r2SCAN gives L21 Co2CrAl a calculated density of 7.19 g/cm^3, an energy above the convex hull of competing phases of 74 meV atom⁻¹, a crystal binding energy relative to isolated atoms of 4.33 eV per atom and a density of states at the Fermi level of 0.53 per eV per atom.

r2SCAN gives HfTaMn (Imma) a calculated density of 13.25 g/cm^3, an energy above the convex hull of competing phases of 38 meV atom⁻¹, a crystal binding energy relative to isolated atoms of 5.91 eV per atom and a density of states at the Fermi level of 0.78 per eV per atom.

r2SCAN+rVV10 predicts that BiGa2Se4 (P4/nnc) has a calculated density of 5.85 g/cm^3, an energy above the convex hull of competing phases of -29 meV atom⁻¹ and a crystal binding energy relative to isolated atoms of 3.40 eV per atom.

r2SCAN+rVV10 gives PuI3 (Cmcm) a calculated density of 6.93 g/cm^3, an energy above the convex hull of competing phases of -125 meV atom⁻¹ and a crystal binding energy relative to isolated atoms of 3.44 eV per atom. As measured, PuI3 (Cmcm) has a density of 6.92 g/cm³.